interstitial hydrogen in amorphous indium tin zinc oxide (In:Sn:Zn = 1:1:1) | HISS (remark: a learned potential made the glass; leaves out levels buried in the valence band) | σ of the occupied KS level of H over sites, charge -1: 0.24 eV
clean Pt(111) surface, O atom (bonded to O, and to 2 Pt of the surface) of intact adsorbed O2, coverage 0.94 per nm² | RPBE ΔSCF on r2SCAN+rVV10 geometries | BE(O 1s) relative to the Fermi edge with single-line experimental calibration: 531.43 eV
InGaAs2 (indium gallium arsenide), As primary knock-on atom (PKA), CuAu-ordered zinc blende structure, bonded to 2 Ga and 2 In, 144-atom cell at 0 K, kicked about 3° off [-1-1-1], 2° from pointing at a bonded neighbour, on a line that passes 0.1 Å from the In atom 2.6 Å ahead, one trajectory after a recoil of 11.9 eV | r2SCAN molecular dynamics | PKA kinetic energy at t = 676.32 fs: 0.08 eV
amorphous 2:3:1 indium-gallium-zinc oxide, O atom (bonded to 2 In and 1 Ga; 3.77 Å from the defect) at an O vacancy holding two H (charge +2; as one H on metal and a hydroxyl; the missing O was bonded to 2 In and 2 Ga; nearest metals Ga at 1.9 Å, Ga at 2.4 Å, In at 2.5 Å, In at 3.0 Å and In at 3.4 Å) | DFT-r2SCAN (remark: such values missed their lab check; a learned potential made the glass) | C_Q (e²qQ/h) of ¹⁷O: 6.09 MHz | η (EFG): 0.59
aqueous hydrolysis of the Si-O bond of the silicon cluster model SiH(SiH3)2-OH, 3 further explicit waters, in pure water, associative path | ωB97M-V/SMD//B3LYP-D4 (remark: this method missed its lab check; the change with temperature is unreliable) | effective activation Gibbs energy at 80 °C (maximum rise above the lowest preceding minimum, reactants included): 105.8 kJ mol⁻¹ | log10 k (Eyring, per bond, k in s⁻¹, 80 °C, pure water): -2.8 | effective activation Gibbs energy at 160 °C (maximum rise above the lowest preceding minimum, reactants included): 120.5 kJ mol⁻¹ | log10 k (Eyring, per bond, k in s⁻¹, 160 °C, pure water): -1.6
the gas-phase dissociation InMe2(SiCl3) → InMe(SiCl3) + CH3 | CCSD(T)//ωB97X-D3(BJ) (remark: not checked against measurements) | energy required to break the bond at T = 0 K: 2.69 eV
CF3 adsorbed on the clean m-HfO2(-111) surface, coverage 0.76 per nm², intact | r2SCAN+rVV10 | shortest F_ads–Hf_surf bond distance: 2.42 Å | shortest C_ads–O_surf bond distance: 1.28 Å | largest C-F bond length change upon adsorption: 0.116 Å
MgZnSe2 (magnesium zinc selenide) in P-4m2, Au_Zn, an ordered alloy | G₀W₀@r2SCAN + r2SCAN+rVV10 relaxation energies (remark: spin-orbit coupling matters here, and is left out; less sure for a partly filled d or f shell; the host's gap may be too narrow; not converged with the cell's size; not checked against measurements) | (0/−) CTL above the VBM: 1.36 eV
amorphous In-Ga oxide (In:Ga = 2:1), O atom (neighbours Ga at 1.85 Å (which has 4 O), In at 2.14 Å (5 O), In at 2.32 Å (6 O), In at 2.33 Å (6 O)), defect-free, quenched sample 6, 1 eV broadening, energy scale calibrated to ZnO's measured peak | r2SCAN with half a core hole (remark: not checked against measurements; a learned potential made the glass) | O K-edge absorption cross section at the 1st of 3 peaks: 0.96 Mb | cross section at the 2nd of 3 maxima in the O K-edge NEXAFS: 0.93 Mb | oxygen K-edge X-ray absorption cross section at peak 3 of 3: 0.95 Mb
V_N near the Si4O5N2/Si(001) interface, 1.7 Å into the amorphous Si4O5N2 from interface 1, at a site bonded to 3 Si | DFT-HSE06 (remark: one site in one model; the carrier is trapped on other atoms nearby; its rebonding leaves an atom further out short of a bond; not converged with the cell's size; this method missed its lab check) | Fermi energy relative to the Si VBM at which charge states 0 and -1 are equally stable: 0.84 eV | depth of the (0/-1) transition level below the Si conduction band edge: 0.28 eV | (0/-1) charge transition level above the VBM of amorphous Si4O5N2: 3.28 eV | separation between the amorphous Si4O5N2 conduction-band edge and the 0/-1 trap level, E_C − E_t: 2.72 eV
ZnF2 (110), ligand transfer F* + AlCl3 → Cl* + AlFCl2, which hands Cl to a top Zn atom (originally bonded to 5 F), 1.65 nm² cell | HSE06-D3(BJ)//r2SCAN+rVV10 (remark: r2SCAN+rVV10 missed its lab check on barriers; no saddle was found) | activation energy from the adsorbed state: 2.27 eV
the reaction Ru(acac)3* → Ru(CH3C(O)CHC(CH2)O)(acac)2* + H* on Ru(10-15) precovered with 4.1 CH3 per nm², 1.69 nm² cell, acac: acetylacetonate | r2SCAN+rVV10//rev-vdW-DF2 (remark: the same calculation in rev-vdW-DF2 missed its lab check on clean surfaces' barriers) | activation energy (E_a) relative to the adsorbed reactant state: 0.84 eV | coverage-induced shift of the transition-state energy from its clean-surface value, both relative to the gas phase: 2.96 eV
adsorbate-free GaAs(110), reaction H2O(g) → OH* + H* (dissociative adsorption; OH goes to the Ga atom and H to the As atom) at two top atoms that face each other across a trough (bare Ga and bare As), 1.35 nm² cell | RPBE//r2SCAN+rVV10 (remark: r2SCAN+rVV10 missed its lab check on barriers) | activation energy from the adsorbed state: 0.91 eV | relative energy of the transition state (zero = separated reactants): 0.49 eV | reverse barrier: 0.21 eV
hexagonal lanthanum sesquioxide, (Al_La + Vac_O) complex, charge +1, spin 1/2, on the O site with 6 La at a mean 2.73 Å, about Cs symmetry, nucleus: La with 6 O at 2.32 to 2.70 Å, 4.15 Å from the atom with the most spin, mean of 2 alike | DD-PBE0 on HSE06 geometries | Voronoi atomic spin population ρ: 0.104 electrons
amorphous 1:1:2 indium-gallium-zinc oxide, O atom (bonded to 4 Zn; 3.10 Å from the defect) at an O vacancy holding two H (charge 0; as two H on metals; the missing O was bonded to 1 In, 1 Ga and 2 Zn; nearest metals In at 2.1 Å, Zn at 2.1 Å, Zn at 2.1 Å, Ga at 2.5 Å and Zn at 3.4 Å) | DFT-r2SCAN (remark: such values missed their lab check; a learned potential made the glass) | C_Q (e²qQ/h) of ¹⁷O: -1.04 MHz | η (EFG): 0.12
W(110) clean surface, reaction NMe2* → NMe* + CH3* (ligand's decomposition on a metal; following HNMe2 → NMe2* + H), 1.13 nm² cell | rev-vdW-DF2//r2SCAN+rVV10 (remark: not checked against measurements) | barrier height: 1.31 eV | reverse barrier: 2.70 eV